Simulation summary

gaseous InH2F, name: fluorodihydridoindium | PBE0-D3(BJ)//ωB97X-D3(BJ) (remark: not checked against measurements) | vertical IP 11.14 eV | IE_ad (rearranged cation structure) 8.08 eV | EA_vert 0.37 eV | adiabatic electron affinity 0.90 eV | vertical photodetachment energy of the anion 1.75 eV
bare Ru(0001) surface, bis(ethylcyclopentadienyl)ruthenium adsorbed on a full inhibitor layer of pivalic acid (bound by tBuCOOH → C5H9O2* + ½ H2; 3.8 per nm²), less one molecule per cell,, 1.57 nm² of surface per supercell | r2SCAN+rVV10 (remark: not checked against measurements; the inhibitors move aside, over an unknown barrier) | non-dissociative adsorption energy (negative if bound) -0.65 eV
polar Pca2₁ phase of Hf0.5Zr0.5O2 with 18.8 cat.% Lu and compensating vacancies on 4.69% of O sites, fully relaxed (zero stress), one Hf13Zr13Lu6O61 SQS realization, single ferroelectric domain, Voigt axes 1 ∥ long lattice vector and 3 ∥ P counted from fluorite | r2SCAN (remark: not checked against measurements; the polar phase is strongly distorted) | piezoelectric modulus d33 -0.5 pm/V | piezoelectric modulus d31 0.4 pm/V | piezoelectric modulus d32 -1.6 pm/V | piezoelectric modulus d15 2.7 pm/V | piezoelectric modulus d24 10.7 pm/V | thin-film piezoelectric coefficient d33,f along c, substrate-clamped -0.87 pm/V
non-crystalline HfOF2, reaction HfBr* + F* + SiBr4(g) → HfBr2* + SiFBr3(g) at a top Hf atom (originally bonded to 6 F), periodic surface cell, 1.39 nm² in area | RPBE//r2SCAN+rVV10 (remark: not checked against measurements; one site of one small amorphous model) | reaction energy of ligand uptake 0.24 eV
the gas-phase dissociation Si(NHtBu)⁺ → Si⁺ + NHtBu | ωB97M-V//ωB97X-D3(BJ) (remark: not checked against measurements) | E_diss at 0 K 6.05 eV
[Sb(OH)(H2O)4]²⁺(aq), dist. sq. pyramidal, mult. = 1 | ωB97M-V/SMD//B3LYP-D4 with no outer waters | WBI of the Sb–O(hydroxide) bond 0.78 | lowest Sb–H2O bond order (Wiberg) 0.30 | highest Wiberg bond index (WBI) between Sb and a coordinated water molecule 0.31
low-density amorphous InGaZnO4 (mass density 5.53 g/cm³) containing an O_i defect, at a site where it rests at charge 0 as a peroxide ion, with O bonded to Ga at 1.86 Å, and O bonded to Zn at 2.12 Å, Zn at 2.14 Å, In at 2.22 Å | HISS (remark: a learned potential made the glass; not checked against measurements, and a related check on crystals missed; a single hole may be bound too weakly; one site in one model) | effective U parameter (correlation energy) -1.66 eV
rutile TiO2 with 2 Ti replaced by Gd and 1 oxygen vacancy in a supercell of 12 formula units, space group P1, lowest-energy configuration sampled, fully relaxed at zero pressure, a ≤ b in the parent rutile frame | LDA (remark: the same calculation in PBEsol on the r2SCAN+rVV10 structure missed its lab check; the rutile cell is partly reconstructed; the rutile cell can't hold a distortion that may lower it) | aa component of the electronic dielectric tensor 6.08 | b-axis optical permittivity 6.05 | electronic (ion-clamped) permittivity along c 6.70
the reaction Co(acac)3(g) + 1/3 Si3H8(g) → CoSi(s) + 9/4 CH3CHCHC(CH3)O(g) + 15/4 CO(g) + 17/6 H2(g), acac: acetylacetonate | ωB97M-V with measured sublimation enthalpies and rev-vdW-DF2's formation energy of the solid (remark: this method missed its lab check) | enthalpy of reaction at 298 K 2.71 eV
•C≡Si_3 centre near the polar-face 4H-SiC/SiO2 interface, 0.8 Å into the 4H-SiC from interface 2, the C face, (000-1), of 4H-SiC against SiO2, total charge 0, reaction: C-H + H2O → C-OH + H2 | RPBE (remark: one path at one site in one model; the reactants have a lower arrangement; not checked against measurements) | initial state (IS) energy with the noninteracting neutral passivated defect and H2O gas molecule as the reference 0.62 eV
HfO2:(In,Ta) in the polar Pca2₁ phase, on 3.12% and 3.12% of cation sites respectively, zero stress, single Hf30InTaO64 SQS, homogeneous polarization switching via the tetragonal phase | r2SCAN+rVV10 (remark: not checked against measurements) | ferroelectric switching energy barrier 83.6 meV per formula unit | ΔE(reversed − initial), same dopant site occupancy -0.7 meV per formula unit | ½ΔP on switching, c-axis component 53.9 μC/cm2
the reaction MoF6* → MoF5* + F* on Si-terminated tetragonal MoSi2(112) precovered with 7.3 H per nm², 1.24 nm² cell | optB88-vdW//rev-vdW-DF2 (remark: the same calculation in rev-vdW-DF2 missed its lab check on clean surfaces' barriers; the surface itself rearranges; the layer rearranges into a higher form than its reference, and a lower one may exist; the saddle is mainly another motion than the bond's breaking) | Ea,app (from the gas-phase reactant) -1.84 eV
Si, H interstitial complexed with substitutional Pd, charge 0, spin 1/2, about C1 symmetry, nucleus: Si with 4 Si at 2.34 to 2.36 Å, 5.97 Å from the atom with the most spin | DD-PBE0 on HSE06 geometries (remark: the isotropic part lacks core polarization) | Fermi-contact hyperfine coupling a for silicon-29 -22.2 MHz | A_dip(²⁹Si) (A∥ = A_iso + 2A_dip) -4.18 MHz
ruthenium silicide (RuSi) (#221), O atoms randomly occupying interstitial sites, 2.8 defects per 100 lattice sites, static lattice, directionally averaged | LDA + Kubo-Greenwood on PBEsol geometries (remark: not checked against measurements) | residual (zero-temperature) resistivity 51.3 μΩ·cm | specific residual resistivity of the defects ρ0/c 18 μΩ cm per % of sites
amorphous In-Ga-O with In:Ga = 1:2, Ga atom (bonded to 6 O; to 5 O without the defect; 4.00 Å from the defect) at an O vacancy holding two H (charge +2; as one H on metal and a hydroxyl; the missing O was bonded to 1 In and 2 Ga; nearest metals Ga at 1.8 Å, In at 2.1 Å, Ga at 2.2 Å, In at 3.3 Å and Ga at 3.6 Å) | HSE06 on r2SCAN geometries (remark: such values missed their lab check; a learned potential made the glass; the structure isn't a minimum in HSE06) | ⁷¹Ga NMR quadrupolar coupling parameter C_Q -9.2 MHz
beta-N4Si3 (#176), Ti incorporated on the Si sublattice, total magnetic moment 0 μB for q = 0 and 1 μB for q = -1 | HSE06 | ε(0/−1) − Ev 3.58 eV | Ec − ε(0/−1) 2.19 eV
aqueous cleavage of the Si-H bond of Si(OSiH3)3-H (a cluster model of silicon's native oxide) by water (helped by NH3), with 3 extra explicit water molecules and 1 M etchant, via an associative route | ωB97M-V/C-PCM//B3LYP-D4 (remark: this method missed its lab check) | ΔG‡(25 °C, largest rise from reactants or any earlier minimum) 86.9 kJ mol⁻¹ | log₁₀(k_TST/s⁻¹) per bond (25 °C, [etchant] = 1 M) -2.4
amorphous InGaZnO_x (In/Ga/Zn molar ratio 5/1/3), In atom (with a share of the trapped electrons; neighbours O at 2.11, 2.14, 2.16 and 2.16 Å; nearest metal In at 2.80 Å; 5.32 Å from the defect) at interstitial H (charge -1; as a hydroxyl; nearest metals Ga at 2.4 Å, Ga at 2.6 Å, Zn at 2.6 Å, In at 2.7 Å and In at 2.8 Å) | LAK ΔSCF on r2SCAN geometries (remark: not checked against measurements; a learned potential made the glass; it may ionize in a larger cell; metals trap two of the electrons, and in HSE06 such forms are almost never as stable as charge +1; includes a lasting rearrangement of the glass; without the cell's charged background, about 0.2 eV higher per unit of positive charge) | XPS chemical shift ΔEb of the In 3d level relative to its mean in the defect-free film -0.66 eV
O adatom on clean Cu(100), coverage of 0.99 nm⁻² | r2SCAN+rVV10 | length of the shortest adsorbate-to-surface O-Cu bond 1.96 Å
the gas-phase reaction Zr(N(CH3)2)4 → Zr(N(CH3)2)3 + N(CH3)2 | a collision-limit estimate on PBE0-D3(BJ) with Lindemann falloff (remark: not checked against measurements) | log10(k_max / s⁻¹) at 300 °C in 100 Pa N2, with k_max an upper bound on the rate constant -13.1
amorphous InGaZnO_x (In/Ga/Zn molar ratio 2/3/1), O atom (bonded to 3 Ga; 3.57 Å from the defect) at an O vacancy holding one H (charge -1; as H on metal; the missing O was bonded to 2 In and 1 Ga; nearest metals Ga at 1.8 Å, In at 2.2 Å, In at 2.2 Å, Ga at 3.4 Å and In at 3.5 Å) | r2SCAN (remark: such values missed their lab check; a learned potential made the glass; it may ionize in a larger cell; metals trap two of the electrons, and in HSE06 such forms are almost never as stable as charge +1; includes a lasting rearrangement of the glass) | NQCC C_Q for ¹⁷O 5.49 MHz | electric-field-gradient (EFG) asymmetry η 0.28
amorphous SiO2 with 4.1 OH per nm², reaction [C2H2N3]* + Ru(EtCp)2 → EtCp* + [C2H2N3]Ru(EtCp) (Ru(EtCp)2 = bis(ethylcyclopentadienyl)ruthenium) at a full inhibitor layer of 1,2,4-triazole (bound by triazole + OH* → C2H2N3* + H2O; 3.4 per nm²), 1.45 nm² cell, gas at 10 Pa | transition-state theory on rev-vdW-DF2//r2SCAN+rVV10 (remark: not checked against measurements; a higher saddle may lie on the way; from a constrained structure, not a true saddle; one patch of a glass that a learned potential made; the by-product is still bonded; the slab has a lower form; with estimated vibrations) | log10(net TOF / s⁻¹) at 150 °C, without competing reactions -32.8 | log10(net TOF / s⁻¹) at 250 °C, without competing reactions -27.2 | log10(net TOF / s⁻¹) at 350 °C, without competing reactions -23.3
CH3NH on Al/Rh-terminated RhAl(110) | rev-vdW-DF2 | adsorbate net charge from Bader charge analysis -0.61 e | ΔΦ_ads at an area of 1.01 nm² per adsorbate -0.52 eV | maximum harmonic vibrational wavenumber of the adsorbate 3349 cm^-1
Si2N2O (Cmc21), vacancy of Si, charge 0, atom: Si with 1 O at 1.65 Å, 2 N at 1.74 to 1.78 Å and 1 Si at 2.49 Å, 1.5 Å from the defect | HSE06 ΔSCF on r2SCAN geometries (remark: such values missed their lab check; the frozen core may make Si's shifts 10 to 20% too large) | binding-energy shift of the Si 2p photoemission peak from its position in the defect-free material -0.35 eV